alpha-GaN, Rh_Ga center, charge 0, spin 1, about C3v symmetry, nucleus: N with 3 Ga at 1.92 to 1.95 Å and 1 Rh at 2.07 Å, 2.07 Å from the atom with the most spin, mean of 3 alike | r2SCAN on HSE06 geometries | quadrupole coupling eQVzz/h of ¹⁴N 0.51 MHz | net spin on the atom (in its Voronoi cell) 0.189 electrons
wurtzite AlN (space group P63mc), Ge on Al's site next to Zr on Al's site, charge -1, spin 1/2, about Cs symmetry, nucleus: N with 3 Al at 1.88 to 1.90 Å and 1 Ge at 1.98 Å, 4.09 Å from the atom with the most spin, mean of 2 alike | r2SCAN on HSE06 geometries | quadrupole coupling eQVzz/h of ¹⁴N 1.45 MHz | net spin on the atom (in its Voronoi cell) 0.023 electrons
h-BN (space group P6_3/mmc), (O_N–H_i) defect complex, at the measured lattice, charge +1, spin 1/2, about Cs symmetry, nucleus: N with 3 B at 1.44 to 1.46 Å, 2.16 Å from the atom with the most spin, mean of 2 alike | r2SCAN on HSE06 geometries | quadrupole coupling eQVzz/h of ¹⁴N 0.74 MHz | net spin on the atom (in its Voronoi cell) 0.138 electrons